When cubic BN (F-43m) with Ge on 3.12% of the N sites (2.7×10²¹ cm⁻³) (periodic array of neutral dopants, at the undoped r2SCAN lattice, site symmetry 3m, no spin-orbit coupling) is calculated with DFT-r2SCAN (remark: not checked against measurements; another form is close in energy, and other methods may prefer it; other states lie between the host-like edges), the calculated change in the band gap on doping (between the host-like band edges) is 0.432 eV.
We ran TASK on r2SCAN geometries on GaN (P63mc) with Cl on 1.39% of the N sites (6.1×10²⁰ cm⁻³) (periodic array of neutral dopants, at the undoped r2SCAN lattice, no spin-orbit coupling) (remark: the same calculation in HSE06 missed its lab check) and found that its calculated change in the band gap on doping (between the host-like band edges) is -0.051 eV.
When bulk AlP (F-43m) in which 3.12% of the aluminum sites are occupied by zinc (impurity density 7.6×10²⁰ cm⁻³) (periodic neutral impurities, r2SCAN lattice of the undoped host, spin-orbit coupling neglected) is calculated with TASK on r2SCAN geometries (remark: the same calculation in HSE06 missed its lab check), the calculated change in the band gap on doping (between the host-like band edges) is -0.062 eV.
When bulk GaP (F-43m) in which 3.12% of the gallium sites are occupied by scandium (impurity density 7.7×10²⁰ cm⁻³) (periodic neutral impurities, r2SCAN lattice of the undoped host, spin-orbit coupling neglected) is calculated with DFT-r2SCAN (remark: the same calculation in HSE06 missed its lab check), the calculated change in the band gap on doping (between the host-like band edges) is -0.062 eV.
When MgZnO2 (Pmc2₁) with 3.12% In on the Mg site, 6.6×10²⁰ In atoms/cm³ (ordered alloy, periodic dopants in charge state q = 0, undoped lattice parameters from r2SCAN, w/o SOC) is calculated with LAK on r2SCAN geometries (remark: the same calculation in HSE06 missed its lab check), the calculated change in the band gap on doping (between the host-like band edges) is -0.156 eV.
When BP (F-43m) with 3.12% of the P atoms replaced by Se (1.3×10²¹ cm⁻³) (periodic neutral impurities, r2SCAN lattice of the undoped host, spin-orbit coupling neglected) is calculated with LAK on r2SCAN geometries (remark: the same calculation in HSE06 missed its lab check), the calculated change in the band gap on doping (between the host-like band edges) is -0.021 eV.
When bulk SiGe (F-43m) in which 1.56% of the germanium sites are occupied by zinc (impurity density 3.7×10²⁰ cm⁻³) (ordered alloy, periodic dopants in charge state q = 0, undoped lattice parameters from r2SCAN, w/o SOC) is calculated with LAK on r2SCAN geometries (remark: the same calculation in HSE06 missed its lab check), the calculated change in the band gap on doping (between the host-like band edges) is -0.146 eV.
We ran DFT-r2SCAN on cubic SrTiO3 (Pm-3m) with Cl on 2.08% of the O sites (1.0×10²¹ cm⁻³) (periodic array of neutral dopants, at the undoped r2SCAN lattice, no spin-orbit coupling) (remark: the same calculation in HSE06 missed its lab check; forms that distort the whole host were lower) and found that its calculated change in the band gap on doping (between the host-like band edges) is 0.110 eV.
When In2O3 (Ia-3) with Ce on 3.12% of the In sites (9.5×10²⁰ cm⁻³) (periodic array of neutral dopants, site beside 6 O, at the undoped r2SCAN lattice, site symmetry 2, no spin-orbit coupling) is calculated with TASK on r2SCAN geometries (remark: the same calculation in HSE06 missed its lab check; another form is close in energy, and other methods may prefer it; dopant states pin the Fermi level, so the carrier count is an estimate), the calculated change in the band gap on doping (between the host-like band edges) is 0.122 eV.
When 2H-MoS2:Os (P63/mmc, [Os] = 7.7×10²⁰ cm⁻³, 4.17% of Mo sites) (bulk layered crystal, periodic neutral dopants, undoped r2SCAN+rVV10 lattice, site symmetry mm2, no SOC) is calculated with r2SCAN on r2SCAN+rVV10 geometries (remark: not checked against measurements; other states lie between the host-like edges), the calculated change in the band gap on doping (between the host-like band edges) is 0.054 eV.
We ran LAK on r2SCAN geometries on Be-doped InAlP2 (P-4m2, 3.12% of In sites substituted, 3.4×10²⁰ cm⁻³) (ordered alloy, periodic dopants in charge state q = 0, undoped lattice parameters from r2SCAN, w/o SOC) (remark: the same calculation in HSE06 missed its lab check) and found that its calculated change in the band gap on doping (between the host-like band edges) is 0.001 eV.
When 2H-WS2:Cl (P63/mmc, [Cl] = 3.7×10²⁰ cm⁻³, 1% of S sites) (3D bulk layered phase, charge-neutral ordered dopants, undoped r2SCAN+rVV10 cell, dopant site with only a mirror plane (m), no spin-orbit) is calculated with LAK on r2SCAN+rVV10 geometries (remark: not checked against measurements; another form is close in energy, and other methods may prefer it; other states lie between the host-like edges), the calculated change in the band gap on doping (between the host-like band edges) is -0.019 eV.
When crystalline silicon (Fd-3m) with 7.7×10²⁰ cm⁻³ of oxygen impurities occupying 1.56% of the lattice sites (neutral dopants in a periodic supercell, undoped r2SCAN lattice parameters, C2v site symmetry, without SOC) is calculated with HSE06 on r2SCAN geometries (remark: not checked against measurements; other states lie between the host-like edges), the calculated change in the band gap on doping (between the host-like band edges) is 0.105 eV and the calculated gap between the doped cell's filled and empty bands (at the sampled k-points) is 0.671 eV.
When HfS2 (P-3m1) with 5.56% of the S sites occupied by N (1.7×10²¹ cm⁻³) (bulk layered material, ordered neutral dopants, lattice constants fixed at pristine r2SCAN+rVV10 values, SOC neglected) is calculated with LAK on r2SCAN+rVV10 geometries (remark: the same calculation in HSE06 missed its lab check), the calculated change in the band gap on doping (between the host-like band edges) is 0.261 eV.
When In2O3 (cubic, Ia-3) with a substitutional Si content of 4.8×10²⁰/cm³ (1.56% of In lattice sites) (periodically repeated neutral dopants, site with 6 O neighbors and point symmetry -3, r2SCAN lattice constants of the pristine host, no SOC) is calculated with LAK on r2SCAN geometries (remark: the same calculation in HSE06 missed its lab check; another form is close in energy, and other methods may prefer it), the calculated change in the band gap on doping (between the host-like band edges) is -0.048 eV.
We ran TASK on r2SCAN geometries on the P6₃mc phase of ZnO with 1.39% of its zinc atoms replaced by vanadium (5.9×10²⁰ cm⁻³) (periodic neutral impurities, r2SCAN lattice of the undoped host, spin-orbit coupling neglected) (remark: the same calculation in HSE06 missed its lab check) and found that its calculated change in the band gap on doping (between the host-like band edges) is 0.010 eV.
When hexagonal wurtzite-phase CdS, space group P6₃mc (No. 186), with Ga on 6.25% of the Cd sites (1.2×10^21 cm^-3) (periodic impurity array (q = 0), undoped r2SCAN+rVV10 latt. params., w/o SOC) is calculated with LAK on r2SCAN geometries (remark: the same calculation in HSE06 missed its lab check), the calculated change in the band gap on doping (between the host-like band edges) is -0.205 eV.
We ran DFT-r2SCAN on the P6₃mc phase of ZnO with 1.39% of its zinc atoms replaced by scandium (5.9×10²⁰ cm⁻³) (periodic neutral impurities, r2SCAN lattice of the undoped host, spin-orbit coupling neglected) (remark: the same calculation in HSE06 missed its lab check) and found that its calculated change in the band gap on doping (between the host-like band edges) is 0.029 eV.
When bulk CdTe (F-43m) in which 1.56% of the tellurium sites are occupied by phosphorus (impurity density 2.3×10²⁰ cm⁻³) (periodic impurity array (q = 0), undoped r2SCAN+rVV10 latt. params., w/o SOC) is calculated with DFT-r2SCAN (remark: the same calculation in HSE06 missed its lab check), the calculated change in the band gap on doping (between the host-like band edges) is -0.022 eV.
When bulk InAs (F-43m) in which 3.12% of the indium sites are occupied by mercury (impurity density 5.6×10²⁰ cm⁻³) (periodic impurity array (q = 0), undoped r2SCAN+rVV10 latt. params., w/o SOC) is calculated with LAK on r2SCAN geometries (remark: the same calculation in HSE06 missed its lab check), the calculated change in the band gap on doping (between the host-like band edges) is -0.087 eV.
We ran TASK on r2SCAN geometries on cubic ZnS (F-43m) doped with I on 1.56% of the S sites (4.0×10²⁰ cm⁻³) (periodic neutral impurities, r2SCAN lattice of the undoped host, spin-orbit coupling neglected) (remark: the same calculation in HSE06 missed its lab check) and found that its calculated change in the band gap on doping (between the host-like band edges) is -0.043 eV.
When InGaZnO4 (R3m) with Ce on 11.1% of the Zn sites (1.4×10²¹ cm⁻³) (crystal with Ga and Zn in separate layers, periodic array of neutral dopants, at the undoped r2SCAN lattice, no spin-orbit coupling) is calculated with LAK on r2SCAN geometries (remark: the same calculation in HSE06 missed its lab check), the calculated change in the band gap on doping (between the host-like band edges) is 0.236 eV.
When InAlP2 (P-4m2) with Sn on 12.5% of the In sites (1.4×10²¹ cm⁻³) (ordered alloy, periodic array of neutral dopants, at the undoped r2SCAN lattice, no spin-orbit coupling) is calculated with LAK on r2SCAN geometries (remark: the same calculation in HSE06 missed its lab check; its carriers are neither clearly free nor bound), the calculated change in the band gap on doping (between the host-like band edges) is -0.051 eV.
When Ge (Fd-3m) with V on 3.12% of the Ge sites (1.4×10²¹ cm⁻³) (periodic array of neutral dopants, at the undoped r2SCAN lattice, no spin-orbit coupling, conduction band edge taken at L) is calculated with DFT-r2SCAN (remark: the same calculation in HSE06 missed its lab check; the band edge that is followed isn't the host's outermost in this method), the calculated change in the band gap on doping (between the host-like band edges) is 0.363 eV.